Calculated properties

Task: estimate the ωB97M-V/SMD//B3LYP-D4 result for the aqueous cleavage of the Si-C bond of Si(OH)3-CH2SiH3 (a cluster model of SiC or SiCO) by HF with H3O⁺ (3 further explicit waters, etchant at 1 mol/L, its parts already together, dissociative path) (remark: this method missed its lab check; no saddle was found, so a constrained structure stands in for it).
Answer: Gibbs energy of the second transition state relative to the separated reactants (Si-C breaks, 25 °C) 140.4 kJ/mol

Task: estimate the r²SCAN result for an O atom (bonded to 3 In and 1 Ga; 3.52 Å from the defect) at an O vacancy (charge 0; the missing O was bonded to 1 In and 2 Ga; nearest metals Ga at 2.0 Å, In at 2.0 Å, Ga at 2.7 Å, Ga at 3.2 Å and In at 3.5 Å) in indium gallium oxide (amorphous, 3 In per 1 Ga) (remark: such values missed their lab check; a learned potential made the glass).
Answer: ¹⁷O quadrupolar coupling constant C_Q -2.48 MHz and asymmetry parameter η of the electric field gradient tensor 0.85

Q: What does PBEsol give for the hcp Ru(0001) / 28.1 O atoms per nm² / hcp Ru(0001) junction (listed from the bottom up, close-packed rows parallel) (remark: the same calculation in r2SCAN missed its lab check; an idealized interface; a small or negative work is unsure; a lower structure may exist)?
A: The lowest work of separation over all cuts is 0.00 J/m2.

Task: estimate the transition-state theory on ωB97M(2)//PBE0-D3(BJ) result for the gas-phase reaction MoCpH(CO)3 + H2 → MoH2(CO)3 + CpH (remark: not checked against measurements; the saddle lies below the separated products; oxidative addition wasn't searched).
Answer: log10 of the pseudo-first-order rate coefficient (s⁻¹) at 200 °C under 100 Pa of the co-reactant -28.6, log10 of the pseudo-first-order rate coefficient (s⁻¹) at 300 °C under 100 Pa of the co-reactant -21.9 and log10 of the pseudo-first-order rate coefficient (s⁻¹) at 400 °C under 100 Pa of the co-reactant -17.3

Q: What does RPBE//r2SCAN+rVV10 give for an inhibitor layer of bis(dimethylamino)dimethylsilane (bound by SiMe2(NMe2)2 → SiC4H12N* + C2H6N*) on bare TiN(100) surface (slab cell with a surface area of 1.78 nm²) (remark: r2SCAN+rVV10 missed its lab check on layers' densities and losses)?
A: The saturation coverage θ_sat (filled until no sites remain or further molecules gain over 0.5 eV less than the first) is 1.1 molecules per nm².

Q: What does transition-state theory on r2SCAN+rVV10 give for the reaction Mo(CO)6 → Mo(CO)5* + CO* at a full inhibitor layer of butyltrihydroxysilane (bound by Si(nBu)(OH)3 → SiC4H11O3* + ½ H2; 5.4 per nm²) on W (110), bare (1.48 nm² surface unit cell, gas-phase pressure of 10 Pa) (remark: not checked against measurements; a structure isn't fully relaxed; from a constrained structure, not a true saddle; the inhibitors move aside, over an unknown barrier; with estimated vibrations)?
A: The log10 of the forward prefactor in s⁻¹ at 250 °C, with the adsorbed state as the initial state is 10.0 and the log10 of the forward rate constant from the adsorbed state (s⁻¹) at 250 °C is -66.5.

Task: estimate the r2SCAN-D4/SMD//B3LYP-D4 result for the aqueous cleavage of the Si-N bond of Si(NHSiH3)2(OH)-NHSiH3 (a cluster model of silicon nitride) by water (helped by H3PO4) (3 further explicit waters, etchant at 1 mol/L, associative path) (remark: this method missed its lab check; the vibrations don't confirm a saddle).
Answer: ΔG(TS5, Si-O breaking) at 25 °C relative to separated reactants 44.7 kJ mol⁻¹

Q: What does a collision-limit estimate on r2SCAN-D4//PBE0-D3(BJ) give for the gas-phase reaction Mo(C2H4)(CO)5 → Mo(C2H4)(CO)4 + CO (remark: not checked against measurements)?
A: The maximum possible log10 k∞ at 200 °C, k∞ in s⁻¹ is 1.3, the maximum possible log10 k∞ at 300 °C, k∞ in s⁻¹ is 4.3 and the maximum possible log10 k∞ at 400 °C, k∞ in s⁻¹ is 6.4.

Task: estimate the RPBE//rev-vdW-DF2 result for the reaction MoOI3* → MoOI2* + I* on Mo(321) (remark: this method puts whole depositions too far uphill; a pose with a barely broken bond is lower; a bond is so stretched that an adsorbate may be little more than its pieces).
Answer: ΔrE for separately adsorbed species -1.04 eV

Task: estimate the RPBE on r2SCAN+rVV10 geometries result for a shorted Al₀.₇₅Sc₀.₂₅N thin-film capacitor (wurtzite structure, (0001) orientation) with ZrB₂(0001) electrodes terminated by zirconium (t = 8 cation layers, ordered zigzag chains of minority cations, ZrB₂ (AlB₂ type) strained to film, monodomain, abrupt interfaces) (remark: the same calculation in HSE06 missed its lab check; carriers spilled into the film in r2SCAN+rVV10, so barriers and fields reflect a pinned band edge, not the interface).
Answer: electron injection barrier at the electrode from which the polarization points away -0.02 eV, φBn at the interface where P points from the film into the electrode 1.79 eV, Φp (P pointing away from the interface) 3.91 eV and Φp (P pointing toward the interface) 2.10 eV

Task: estimate the PBEsol on rescaled r2SCAN geometries result for a free-standing (111) slab, 1.77 nm thick, of RuSi [Pm3̄m, no. 221] (atomic layers: 21, termination: Si on both faces) (remark: this method missed its lab check on elements' work functions).
Answer: work function Φ 4.99 eV

Q: What does LDA give for Ti-site-substituted SrTiO₃ in the perovskite structure (4 Hf per 8 f.u.) (one SQS realization, cell and ions fully relaxed at 0 GPa, Cc, axes apc ≤ bpc ≤ cpc) (remark: not checked against measurements; its symmetry isn't settled; omits the quantum motion that keeps real SrTiO3 non-polar; includes local shifts around the defects)?
A: The average Ti polar off-centering along a is 0.034 angstrom, the mean Ti polar displacement ⟨ub⟩ is 0.066 angstrom and the average c-axis polar displacement of titanium atoms is 0.066 angstrom.

Task: estimate the r²SCAN result for 3C-SiC (F-43m) at a substitutional B doping level of 4.5×10²⁰/cm³ (0.926% of Si sites) (neutral dopants in a periodic supercell, undoped r2SCAN lattice parameters, without SOC) (remark: the same calculation in HSE06 missed its lab check).
Answer: optical effective mass of the undoped host at the same hole concentration in the rigid-band approximation 0.682 m0 and unscreened intraband plasma energy ħω_p of the dopant-free host with the Fermi level rigidly shifted to the same hole density 0.951 eV

Q: What does DD-PBE0 give for interstitial oxygen in amorphous InGaZnO₄ quenched at 3 K/ps (site with a peroxide configuration at q = 0, O–Ga = 2.02 Å and O–In = 2.22 Å on one O, O–In = 2.16 and 2.24 Å on the other, EF at the CBM, referenced to ½O₂) (remark: a learned potential made the glass; not checked against measurements, and a related check on crystals missed; a single hole may be bound too weakly; one site in one model)?
A: The formation energy in charge state -1 is 0.11 eV.

Task: estimate the r²SCAN result for Zr-for-Ni substitution at the Σ5 (310)[001] symmetric tilt grain boundary in NiAl of CsCl type (area per solute atom of 0.78 nm²) (remark: not checked against measurements).
Answer: segregation energy at the most stable site, relative to a substitutional site in bulk NiAl (negative = favorable segregation) -2.67 eV

Task: estimate the LAK with a full core hole on r2SCAN geometries result for an O atom (neighbours Ga at 1.84 Å (which has 4 O), Zn at 1.89 Å (3 O), In at 2.06 Å (5 O); 2.56 Å from the defect) at an O vacancy (charge +2; the missing O was bonded to 1 In and 3 Zn; nearest metals Zn at 2.2 Å, In at 2.4 Å, Zn at 2.8 Å, Ga at 3.0 Å and Zn at 3.0 Å) in amorphous InGaZnO_x (In/Ga/Zn molar ratio 1/3/6) (remark: such values missed their lab check; a learned potential made the glass).
Answer: O K-edge NEXAFS onset shift referenced to the same atom without the defect 0.21 eV and centre-of-gravity shift of the O K-edge absorption spectrum with respect to the same atom in the defect-free cell -0.27 eV

Task: estimate the r2SCAN+rVV10 result for the 10-cation-layer brookite TiO₂(100) slab in vacuum (indexed with a = 9.2 Å, b = 5.4 Å, c = 5.1 Å, no adsorbates) (remark: not checked against measurements; the k-mesh can miss a band edge).
Answer: VBM depth below the mean vacuum level of the two faces 8.02 eV, mean of the top- and bottom-surface EAs 5.33 eV and theoretical band-gap energy (counting any surface states) 2.69 eV

Q: What does scalar-relativistic ωB97M-V give for an isolated neutral Na–Se atom pair (lowest electronic state found, classical scattering, repulsive part of the potential, vs. center-of-mass energy) (remark: not checked against measurements)?
A: The cross section for momentum transfer at an energy of 100 eV is 2.97 Å², the cross section for momentum transfer at an energy of 300 eV is 1.75 Å², the cross section for momentum transfer at an energy of 1000 eV is 0.859 Å² and the cross section for momentum transfer at an energy of 3000 eV is 0.390 Å².

Task: estimate the transition-state theory on HSE06-D3(BJ)//r2SCAN+rVV10 result for bis(tert-butylimido)bis(dimethylamido)molybdenum adsorbed on a full inhibitor layer of trimethoxy(propyl)silane (bound by Si(nPr)(OMe)3 + H* → SiC5H13O2* + CH4O; 2.8 per nm²), less one molecule per cell, on amorphous SiO₂ surface with an OH density of 4.1 nm⁻² (slab cell with a surface area of 1.45 nm²) (remark: not checked against measurements; one patch of a glass that a learned potential made; the slab has a lower form; with estimated vibrations).
Answer: activation energy of non-dissociative desorption at 250 °C (Arrhenius) 0.89 eV, log10 of the first-order rate constant for molecular desorption in s⁻¹ at 150 °C 9.1, log10 of the first-order rate constant for molecular desorption in s⁻¹ at 250 °C 11.2 and log10 of the first-order rate constant for molecular desorption in s⁻¹ at 350 °C 12.5

Q: What does transition-state theory on r2SCAN+rVV10 give for the reaction Si-H + H2O → Si-OH + H2 of one molecule with one Si-H bond in hydrogenated amorphous Si network (H₁₂Si₁₀₈) in which 10% of the atoms are H (at one 1.5 Å bond picked for a low transition state, with the attacked Si bonded to H at 1.50, Si at 2.32, Si at 2.37 and Si at 2.38 Å, and the leaving H to 1 Si) (remark: not checked against measurements; a learned potential made the glass; other bonds change too; some cells of the glass have a lower form; may be several orders of magnitude too high; no tunnelling or back reaction)?
A: The log10 of the reaction rate per bond in s⁻¹ at 25 °C, in equilibrium with the gas at 1 bar is -19.4.

Q: What does RPBE//r2SCAN+rVV10 give for the reaction H* + H* → H2(g) (recombinative desorption) at neighbouring atoms of two dimers in one row (Si-H and Ge-H) on otherwise clean Si0.5Ge0.5(001)-2×1, strained to the lattice of Si (−2.0%) (2.36 nm² cell) (remark: not checked against measurements; includes a rearrangement after desorption; one random arrangement of the alloy)?
A: The desorption energy of the gaseous product is -0.32 eV.

Q: What does r2SCAN + T-matrix give for interstitial silicon in AlN (net charge +2 e) (remark: not checked against measurements; the defect's scattering is probably a little low; a weak resonance can come from the cell's size; rough, as a distortion around the defect is nearly unstable)?
A: The phonon-scattering resonance frequency f_res is 2.1 THz.

Task: estimate the r²SCAN result for F added to a threefold-coordinated Si atom (bonded to three O) near the interface of SiO₂ with the polar surfaces of 4H-SiC (4.6 Å into the amorphous SiO₂ from interface 1, the Si face (0001) of 4H-SiC against SiO₂) (remark: one site in one model; the site was built around H, so may be tight; a lower structure may be missing; not checked against measurements).
Answer: energy required to remove the F atom to a free neutral atom at fixed defect charge 0 7.04 eV, energy required to remove the bound F as a free atom when the Fermi level lies at the 4H-SiC valence band maximum (VBM) 5.55 eV, F binding energy Eb (free-atom reference, positive if bound, EF at 4H-SiC midgap) 6.85 eV and F removal energy referenced to the free atom at EF = Ev + Eg of 4H-SiC (positive if bound) 7.04 eV

Task: estimate the rev-vdW-DF2 result for COH* dissociation to CO* + H* over ε-TaN(101̄1) with N termination.
Answer: stretched O-H bond length in the TS geometry (bond breaking) 1.27 angstrom, ν_imag of the transition state (magnitude, slab frozen) 1480 cm⁻¹, net adsorbate charge at the transition state from Bader analysis -0.86 e and zero-point energy correction to the forward activation energy -0.13 eV